Simulation summary

[ωB97X-D3(BJ)] gaseous TeH(NMe2), name: (dimethylamido)hydridotellurium: Te-H distance (center to ligand) = 1.669 Å, Te-N distance = 2.004 Å, H-Te-N angle = 97 degrees
[ωB97X-D3(BJ)] gaseous TeH(SiH3)⁺, doublet, cation of: hydrido(silyl)tellurium: Te-H distance (center to ligand) = 1.655 Å, Te-Si distance = 2.570 Å, H-Te-Si angle = 92 degrees
[PBE0-D3(BJ)] gaseous TeH(OSiMe3): Te-H distance (centre to ligand) = 1.666 Å, Te-O distance (centre to ligand) = 1.950 Å, intrinsic atomic orbital charge on the central Te = 0.47 e, Bader charge on the central Te = 0.80 e
[PBE0-D3(BJ)] gaseous TeH(NHtBu): Te-H distance (centre to ligand) = 1.675 Å, Te-N distance (centre to ligand) = 2.014 Å, intrinsic atomic orbital charge on the central Te = 0.32 e, Bader charge on the central Te = 0.66 e
[PBE0-D3(BJ)] gaseous TeHCl: Te-H distance (centre to ligand) = 1.661 Å, Te-Cl distance (centre to ligand) = 2.332 Å, intrinsic atomic orbital charge on the central Te = 0.32 e, Bader charge on the central Te = 0.67 e
[ωB97X-D3(BJ)] gaseous TeH(SiMe3)⁺, doublet, cation of: hydrido(trimethylsilyl)tellurium: Te-H distance (center to ligand) = 1.656 Å, Te-Si distance = 2.615 Å, H-Te-Si angle = 93 degrees
[PBE0-D3(BJ)] gaseous TeH(OtBu): Te-H distance (centre to ligand) = 1.668 Å, Te-O distance (centre to ligand) = 1.958 Å, intrinsic atomic orbital charge on the central Te = 0.44 e, Bader charge on the central Te = 0.78 e
[PBE0-D3(BJ)] gaseous TeH(SMe): Te-H distance (centre to ligand) = 1.667 Å, Te-S distance (centre to ligand) = 2.366 Å, intrinsic atomic orbital charge on the central Te = 0.15 e, Bader charge on the central Te = 0.47 e
[PBE0-D3(BJ)] gaseous TeH(vinyl): Te-H distance (centre to ligand) = 1.658 Å, Te-C distance (centre to ligand) = 2.094 Å, intrinsic atomic orbital charge on the central Te = 0.20 e, Bader charge on the central Te = 0.49 e
[PBE0-D3(BJ)] gaseous TeHPh: Te-H distance (centre to ligand) = 1.660 Å, Te-C distance (centre to ligand) = 2.116 Å, intrinsic atomic orbital charge on the central Te = 0.16 e, Bader charge on the central Te = 0.46 e